Computed values

Formula & Case & Functional & Remark & Isotropic ²⁵Mg hyperfine coupling a [MHz] & Axial ²⁵Mg hyperfine coupling b (A∥ = a + 2b) [MHz] \\
\hline
2H-aluminum nitride & Y(Al)-Mg(Al) complex, charge 0, spin 1/2, about Cs symmetry, nucleus: Mg with 4 N at 1.98 to 2.12 Å, part of the defect, 2.12 Å from the atom with the most spin & PBEsol on HSE06 geometries & the isotropic part lacks core polarization & 2.33 & -0.40 \\
antiferrodistortive STO & H(i)-Mg(Ti) complex, charge 0, spin 1/2, about C1 symmetry, nucleus: Mg with 6 O at 1.96 to 2.09 Å and 1 H at 2.00 Å, part of the defect, 2.05 Å from the atom with the most spin & DD-PBE0 on HSE06 geometries & this charge is never the stable one; some of the distortion may be the host's own; the isotropic part lacks core polarization & 1.95 & -0.24 \\